Calculated properties

| Compound | Space group | System | Method | Theoretical E_gap [eV] |
|---|---|---|---|---|
| In2GaP3 | P3m1, #156 | +1.5% uniaxial strain along [0001] | GGA-PBEsol | 0.5 |